Computed values

* C54 titanium disilicide [Fddd, no. 70]: DFT (r2SCAN) density ρ 4.12 g/cc, energy above the lowest-energy combination of other phases 23 meV/atom, cohesive energy of the solid 5.20 eV atom⁻¹, electronic DOS g(EF) 0.35 per eV per atom [lab value: density 4.043 g/cm³]
* Li3TlO2 [C2/m, no. 12]: r²SCANh calculated Eg (direct) 2.33 eV, density ρ 5.71 g/cc, energy above the lowest-energy combination of other phases 23 meV/atom
* Li2Pt2Ga3Sn [R3m, no. 160]: DFT (r2SCAN) atomic volume 15 Å^3/atom
* gallium antimonate [I4_1md, no. 109]: DFT (r2SCAN) density ρ 6.58 g/cc, energy above the lowest-energy combination of other phases -102 meV/atom, cohesive energy of the solid 4.59 eV atom⁻¹ [lab value: GaSbO4 (tetragonal, P42/mnm): density 6.57 g/cm³ (powder, from lattice parameters, X-ray density)]
* NaVSi2O6 [Pbcn]: r²SCAN+U formation energy -2.9 eV atom⁻¹
* Sr2BN2(N3) [C2/m]: a fit to the RPA's screening (on r²SCAN's bands) range-separation parameter μ 1.26 Å⁻¹
* chromium(VI) oxide [Ama2, no. 40]: hybrid DFT (HSE06) calculated Eg (direct) 3.49 eV [lab value: band gap 2.0 eV]
* SrTiF5 [P2_1/c, no. 14]: DFT (r2SCAN) atomic volume 16 Å^3/atom
* Tl4Ba3O5 [P-3m1, no. 164]: r²SCAN+rVV10 formation energy -1.7 eV atom⁻¹
* CsLiPbO3 [P2_1/m, no. 11]: r²SCAN+rVV10 formation energy -1.5 eV atom⁻¹
* Nb6C3Te5 [Cm, no. 8]: DFT-PBE formation energy -0.5 eV atom⁻¹
* pseudocubic cadmium indium selenide: HSEsol calculated Eg (direct) 1.76 eV, density ρ 5.54 g/cc, energy above the lowest-energy combination of other phases -22 meV/atom [lab value: smallest direct gap 1.65 eV (α, thermoreflectance), density 5.54 g/cm³ (tetragonal pseudocubic)]